DFT-HSE06 predicts that Rh on the Mg site (Rh_Mg) in rutile MgF2 has a ZPL (e⁻ capture at q = +1) of 4.82 eV, a Franck–Condon shift for electron capture at charge +1 of 2.31 eV, a ⟨ħω⟩ (e⁻ capture, initial q = +1) of 70 meV, a lower-bound estimate of the Huang–Rhys parameter S for electron trapping in charge state +1 of 33.0, a classical barrier for nonradiative electron capture in the +1 charge state of 0.68 eV and a luminescence peak if a centre of charge +1 captures an electron radiatively of 2.51 eV.

DD-RSH-CAM gives C on the Al site (C_Al) in ordered AlSb0.125As0.875 (space group F-43m) (ordered alloy, 16e site, 3 As + 1 Sb neighbours at a mean 2.49 Å) (remark: this method missed its lab check on levels) a zero-phonon line energy E_ZPL for capture of a hole by the defect with charge 0 of 1.24 eV, an E_rel (h⁺ capture at q = 0) of 0.15 eV, an average phonon energy for hole capture in charge state 0 of 35 meV, a Huang–Rhys factor (lower bound) for hole capture in the 0 charge state of 4.2, a ΔEb (classical, nonradiative hole capture, q = 0) of 2.00 eV and an emission maximum assuming radiative hole capture by a center of charge 0 of 1.09 eV.

r2SCAN+rVV10 with HSE06 band edges predicts that Ni on Al's site in GaAlSb2 (space group P-4m2) (an ordered alloy) (remark: this method missed its lab check on levels) has a ZPL (e⁻ capture at q = 0) of 0.66 eV.

r2SCAN with HSE06 band edges gives Fe on the Si site (Fe_Si) in Si2CN4 (space group Aea2) (remark: this method missed its lab check on levels) a zero-phonon line energy E_ZPL for capture of a hole by the defect with charge -2 of 4.19 eV, an E_rel (h⁺ capture at q = -2) of 0.64 eV, an average phonon energy for hole capture in charge state -2 of 106 meV, a ΔEb (classical, nonradiative hole capture, q = -2) of 4.88 eV and a free-to-bound emission linewidth at room temperature (hole capture in charge state -2) of 0.63 eV.

DD-RSH-CAM gives Cd on the Al site (Cd_Al) in ordered Ga0.25Al0.75P (space group P-43m) (ordered alloy) (remark: not converged with the cell's size; this method missed its lab check on levels) a ZPL (e⁻ capture at q = 0) of 2.13 eV, a Franck–Condon shift for electron capture at charge 0 of 0.23 eV, a ⟨ħω⟩ (e⁻ capture, initial q = 0) of 34 meV, a lower-bound estimate of the Huang–Rhys parameter S for electron trapping in charge state 0 of 6.7, a classical barrier for nonradiative electron capture in the 0 charge state of 3.90 eV and a luminescence peak if a centre of charge 0 captures an electron radiatively of 1.90 eV.

DFT-HSE06 gives Ir on the Mo site (Ir_Mo) in 3R-MoS2 (space group R3m) a zero-phonon line energy E_ZPL for capture of a hole by the defect with charge -1 of 0.81 eV, an E_rel (h⁺ capture at q = -1) of 0.34 eV, an average phonon energy for hole capture in charge state -1 of 15 meV, a ΔEb (classical, nonradiative hole capture, q = -1) of 0.17 eV, an emission maximum assuming radiative hole capture by a center of charge -1 of 0.47 eV and a free-to-bound emission linewidth at room temperature (hole capture in charge state -1) of 0.32 eV.

r2SCAN+rVV10 with HSE06 band edges predicts that a Co interstitial defect (Co_i) in rhombohedral Bi2Te3 (remark: a lower state may be missing; a charge may not be stable; this method missed its lab check on levels) has a ZPL (e⁻ capture at q = +2) of 0.55 eV, a Franck–Condon shift for electron capture at charge +2 of 0.21 eV and an emission linewidth at room temperature for electron capture by the +2 charge state of 0.25 eV.

r2SCAN with HSE06 band edges predicts that interstitial Mn in tetragonal PbTiO3 (space group P4mm) (remark: a lower state may be missing) has a zero-phonon line energy E_ZPL for capture of a hole by the defect with charge +2 of 1.71 eV, an E_rel (h⁺ capture at q = +2) of 0.53 eV, an average phonon energy for hole capture in charge state +2 of 47 meV, a Huang–Rhys factor (lower bound) for hole capture in the +2 charge state of 11.2, a ΔEb (classical, nonradiative hole capture, q = +2) of 0.65 eV and a free-to-bound emission linewidth at room temperature (hole capture in charge state +2) of 0.44 eV.

r2SCAN with HSE06 band edges gives As on O's site in PbZrO3 (space group Pbam) (on the 4e site with 2 Zr + 2 Pb neighbours at a mean 2.33 Å) (remark: this method missed its lab check on levels) a ZPL (e⁻ capture at q = 0) of 2.24 eV, a Franck–Condon shift for electron capture at charge 0 of 0.83 eV, a ⟨ħω⟩ (e⁻ capture, initial q = 0) of 41 meV, a classical barrier for nonradiative electron capture in the 0 charge state of 0.60 eV and an emission linewidth at room temperature for electron capture by the 0 charge state of 0.53 eV.

DFT-HSE06 gives Rh on the Nb site (Rh_Nb) in B-Nb2O5 (space group C2/c) (remark: a charge may not be stable) a ZPL (e⁻ capture at q = -1) of 2.23 eV, a Franck–Condon shift for electron capture at charge -1 of 0.95 eV, a ⟨ħω⟩ (e⁻ capture, initial q = -1) of 79 meV, a lower-bound estimate of the Huang–Rhys parameter S for electron trapping in charge state -1 of 12.0, a classical barrier for nonradiative electron capture in the -1 charge state of 0.43 eV and a luminescence peak if a centre of charge -1 captures an electron radiatively of 1.28 eV.

DFT-HSE06 predicts that a Bi dopant on an Al site in luzonite-type Ga3AlAs4 (ordered alloy) has a zero-phonon line energy E_ZPL for capture of a hole by the defect with charge 0 of 0.95 eV, an E_rel (h⁺ capture at q = 0) of 0.11 eV, an average phonon energy for hole capture in charge state 0 of 25 meV, a Huang–Rhys factor (lower bound) for hole capture in the 0 charge state of 4.6, a ΔEb (classical, nonradiative hole capture, q = 0) of 1.54 eV and an emission maximum assuming radiative hole capture by a center of charge 0 of 0.84 eV.

r2SCAN with HSE06 band edges predicts that Ce on the W site (Ce_W) in WO3 (space group P21/c) (remark: not checked against measurements) has a zero-phonon line energy E_ZPL for capture of a hole by the defect with charge -1 of 1.79 eV.

DFT-HSE06 gives Sc on Ge's site in Ge4SeS3 (space group P-1) (an ordered alloy, on the 2i site with 3 S neighbours at a mean 2.44 Å) (remark: this method missed its lab check on levels) a zero-phonon line energy E_ZPL for capture of a hole by the defect with charge 0 of 1.27 eV, an E_rel (h⁺ capture at q = 0) of 0.17 eV, an average phonon energy for hole capture in charge state 0 of 33 meV, a ΔEb (classical, nonradiative hole capture, q = 0) of 1.74 eV, an emission maximum assuming radiative hole capture by a center of charge 0 of 1.09 eV and a free-to-bound emission linewidth at room temperature (hole capture in charge state 0) of 0.24 eV.

DFT-HSE06 gives Ru on the Al site (Ru_Al) in ordered AlSb0.75As0.25 (space group P-43m) (ordered alloy) a ZPL (e⁻ capture at q = +1) of 1.02 eV, a Franck–Condon shift for electron capture at charge +1 of 0.13 eV, a ⟨ħω⟩ (e⁻ capture, initial q = +1) of 28 meV, a lower-bound estimate of the Huang–Rhys parameter S for electron trapping in charge state +1 of 4.6, a classical barrier for nonradiative electron capture in the +1 charge state of 1.56 eV and a luminescence peak if a centre of charge +1 captures an electron radiatively of 0.89 eV.

r2SCAN with HSE06 band edges + a polaron self-interaction correction predicts that Sr on Y's site in rhombohedral YOF (space group R-3m) (remark: a charge may not be stable; this method missed its lab check on levels) has a ZPL (e⁻ capture at q = 0) of 5.13 eV, a Franck–Condon shift for electron capture at charge 0 of 1.26 eV, a ⟨ħω⟩ (e⁻ capture, initial q = 0) of 44 meV, a lower-bound estimate of the Huang–Rhys parameter S for electron trapping in charge state 0 of 28.4, a classical barrier for nonradiative electron capture in the 0 charge state of 2.96 eV and an emission linewidth at room temperature for electron capture by the 0 charge state of 0.67 eV.

DFT-HSE06 gives vanadium (V, which isn't a vacancy) on Zn's site in Zn4SeS3 (space group P-43m) (an ordered alloy) (remark: this method missed its lab check on levels) a zero-phonon line energy E_ZPL for capture of a hole by the defect with charge 0 of 1.62 eV, an E_rel (h⁺ capture at q = 0) of 0.45 eV, an average phonon energy for hole capture in charge state 0 of 33 meV, a Huang–Rhys factor (lower bound) for hole capture in the 0 charge state of 13.7, a ΔEb (classical, nonradiative hole capture, q = 0) of 0.76 eV and an emission maximum assuming radiative hole capture by a center of charge 0 of 1.17 eV.

DD-RSH-CAM predicts that a Ta interstitial defect (Ta_i) in ordered In0.25Al0.75P (space group P-43m) (ordered alloy) (remark: a lower state may be missing; this method missed its lab check on levels) has a zero-phonon line energy E_ZPL for capture of a hole by the defect with charge +1 of 1.38 eV, an E_rel (h⁺ capture at q = +1) of 0.16 eV, an average phonon energy for hole capture in charge state +1 of 39 meV, a Huang–Rhys factor (lower bound) for hole capture in the +1 charge state of 4.1, a ΔEb (classical, nonradiative hole capture, q = +1) of 2.33 eV and an emission maximum assuming radiative hole capture by a center of charge +1 of 1.22 eV.

DD-RSH-CAM predicts that Re on the Zr site (Re_Zr) in ordered Hf0.5Zr0.5O2 (space group P-1) (ordered alloy) has a zero-phonon line energy E_ZPL for capture of a hole by the defect with charge 0 of 3.36 eV, an E_rel (h⁺ capture at q = 0) of 1.46 eV, an average phonon energy for hole capture in charge state 0 of 61 meV, a Huang–Rhys factor (lower bound) for hole capture in the 0 charge state of 24.1, a ΔEb (classical, nonradiative hole capture, q = 0) of 0.62 eV and an emission maximum assuming radiative hole capture by a center of charge 0 of 1.90 eV.

DD-RSH-CAM gives Re on the In site (Re_In) in ordered In0.5Al0.5P (space group P-4m2) a ZPL (e⁻ capture at q = +1) of 1.53 eV, a Franck–Condon shift for electron capture at charge +1 of 0.10 eV, a luminescence peak if a centre of charge +1 captures an electron radiatively of 1.43 eV and an emission linewidth at room temperature for electron capture by the +1 charge state of 0.17 eV.

r2SCAN+rVV10 with HSE06 band edges gives a Fe interstitial defect (Fe_i) in ordered AlSb0.5As0.5 (space group P-4m2) (ordered alloy) (remark: a lower state may be missing) a zero-phonon line energy E_ZPL for capture of a hole by the defect with charge 0 of 1.12 eV, an E_rel (h⁺ capture at q = 0) of 0.17 eV, an average phonon energy for hole capture in charge state 0 of 33 meV, a Huang–Rhys factor (lower bound) for hole capture in the 0 charge state of 5.0, a ΔEb (classical, nonradiative hole capture, q = 0) of 1.38 eV and a free-to-bound emission linewidth at room temperature (hole capture in charge state 0) of 0.23 eV.

DFT-HSE06 gives a Pd interstitial defect (Pd_i) in hexagonal GeO2 (remark: a lower state may be missing; this method missed its lab check on levels) a ZPL (e⁻ capture at q = +2) of 4.09 eV, a Franck–Condon shift for electron capture at charge +2 of 1.60 eV, a ⟨ħω⟩ (e⁻ capture, initial q = +2) of 49 meV, a classical barrier for nonradiative electron capture in the +2 charge state of 0.97 eV, a luminescence peak if a centre of charge +2 captures an electron radiatively of 2.49 eV and an emission linewidth at room temperature for electron capture by the +2 charge state of 0.77 eV.

DD-RSH-CAM predicts that Ag on the Nb site (Ag_Nb) in ferroelectric LiNbO3 (space group R3c) has a zero-phonon line energy E_ZPL for capture of a hole by the defect with charge -4 of 3.49 eV, an E_rel (h⁺ capture at q = -4) of 1.17 eV, an average phonon energy for hole capture in charge state -4 of 75 meV, a Huang–Rhys factor (lower bound) for hole capture in the -4 charge state of 15.7, a ΔEb (classical, nonradiative hole capture, q = -4) of 1.14 eV and an emission maximum assuming radiative hole capture by a center of charge -4 of 2.32 eV.

r2SCAN with HSE06 band edges gives a Mo interstitial defect (Mo_i) in ordered Mg0.5Zn0.5O (space group Pmc21) (ordered alloy) (remark: a lower state may be missing; an unsure finite-size correction; a charge may not be stable) a ZPL (e⁻ capture at q = +3) of 1.96 eV, a Franck–Condon shift for electron capture at charge +3 of 1.01 eV and a classical barrier for nonradiative electron capture in the +3 charge state of 0.22 eV.

DD-RSH-CAM gives Au on the Y site (Au_Y) in YAl3N4 (space group Cm) (ordered alloy) a ZPL (e⁻ capture at q = 0) of 2.20 eV, a Franck–Condon shift for electron capture at charge 0 of 0.63 eV, a ⟨ħω⟩ (e⁻ capture, initial q = 0) of 63 meV, a classical barrier for nonradiative electron capture in the 0 charge state of 0.98 eV, a luminescence peak if a centre of charge 0 captures an electron radiatively of 1.57 eV and an emission linewidth at room temperature for electron capture by the 0 charge state of 0.51 eV.

DFT-HSE06 gives Ir on the Sc site (Ir_Sc) in cubic Sc2O3 (lattice site of multiplicity 8 and Wyckoff letter a, bonded to 6 O, bond lengths averaging 2.12 Å) a ZPL (e⁻ capture at q = +1) of 3.29 eV, a Franck–Condon shift for electron capture at charge +1 of 0.94 eV, a ⟨ħω⟩ (e⁻ capture, initial q = +1) of 79 meV, a lower-bound estimate of the Huang–Rhys parameter S for electron trapping in charge state +1 of 11.9, a classical barrier for nonradiative electron capture in the +1 charge state of 1.47 eV and a luminescence peak if a centre of charge +1 captures an electron radiatively of 2.35 eV.

DD-RSH-CAM predicts that Rh on Dy's site in Dy2O3 (space group Ia-3) (on the 8a site with 6 O neighbours at a mean 2.28 Å) has a ZPL (e⁻ capture at q = +1) of 4.21 eV, a Franck–Condon shift for electron capture at charge +1 of 0.95 eV, a ⟨ħω⟩ (e⁻ capture, initial q = +1) of 72 meV, a lower-bound estimate of the Huang–Rhys parameter S for electron trapping in charge state +1 of 13.2, a classical barrier for nonradiative electron capture in the +1 charge state of 2.78 eV and a luminescence peak if a centre of charge +1 captures an electron radiatively of 3.26 eV.

DFT-HSE06 gives Rh on the Mg site (Rh_Mg) in ordered Mg0.25Zn0.75Se (space group P-43m) (ordered alloy) a zero-phonon line energy E_ZPL for capture of a hole by the defect with charge -1 of 2.07 eV, an E_rel (h⁺ capture at q = -1) of 0.37 eV, an average phonon energy for hole capture in charge state -1 of 18 meV, a Huang–Rhys factor (lower bound) for hole capture in the -1 charge state of 20.7, a ΔEb (classical, nonradiative hole capture, q = -1) of 1.95 eV and an emission maximum assuming radiative hole capture by a center of charge -1 of 1.70 eV.

DD-RSH-CAM gives Nb on the In site (Nb_In) in ordered In0.75Al0.25As (space group P-43m) (ordered alloy) a ZPL (e⁻ capture at q = +1) of 0.63 eV, a Franck–Condon shift for electron capture at charge +1 of 0.12 eV, a ⟨ħω⟩ (e⁻ capture, initial q = +1) of 27 meV, a lower-bound estimate of the Huang–Rhys parameter S for electron trapping in charge state +1 of 4.6, a classical barrier for nonradiative electron capture in the +1 charge state of 0.51 eV and a luminescence peak if a centre of charge +1 captures an electron radiatively of 0.50 eV.

DD-RSH-CAM predicts that interstitial W in cristobalite-like GeSe2 (space group I-42d) (remark: a lower state may be missing; this method missed its lab check on levels) has a zero-phonon line energy E_ZPL for capture of a hole by the defect with charge +1 of 1.48 eV, an E_rel (h⁺ capture at q = +1) of 0.22 eV, an average phonon energy for hole capture in charge state +1 of 21 meV, a Huang–Rhys factor (lower bound) for hole capture in the +1 charge state of 10.5, a ΔEb (classical, nonradiative hole capture, q = +1) of 1.76 eV and an emission maximum assuming radiative hole capture by a center of charge +1 of 1.25 eV.

r2SCAN with HSE06 band edges predicts that Ir on the Be site (Ir_Be) in wurtzite BeO has a ZPL (e⁻ capture at q = +1) of 5.51 eV, a Franck–Condon shift for electron capture at charge +1 of 1.72 eV, a ⟨ħω⟩ (e⁻ capture, initial q = +1) of 81 meV, a lower-bound estimate of the Huang–Rhys parameter S for electron trapping in charge state +1 of 21.4, a classical barrier for nonradiative electron capture in the +1 charge state of 2.09 eV and an emission linewidth at room temperature for electron capture by the +1 charge state of 0.92 eV.

r2SCAN+rVV10 with HSE06 band edges gives Co on the Bi site (Co_Bi) in BiSbTe3 (space group P2/m) (ordered alloy) (remark: an unsure finite-size correction; a charge may not be stable; this method missed its lab check on levels) a zero-phonon line energy E_ZPL for capture of a hole by the defect with charge -2 of 0.41 eV, an E_rel (h⁺ capture at q = -2) of 0.07 eV and a free-to-bound emission linewidth at room temperature (hole capture in charge state -2) of 0.14 eV.

r2SCAN with HSE06 band edges predicts that Pb on the Cd site (Pb_Cd) in cubic CdS (space group F-43m) has a ZPL (e⁻ capture at q = +1) of 1.19 eV, a Franck–Condon shift for electron capture at charge +1 of 0.34 eV, a ⟨ħω⟩ (e⁻ capture, initial q = +1) of 32 meV, a lower-bound estimate of the Huang–Rhys parameter S for electron trapping in charge state +1 of 10.9, a classical barrier for nonradiative electron capture in the +1 charge state of 0.52 eV and an emission linewidth at room temperature for electron capture by the +1 charge state of 0.33 eV.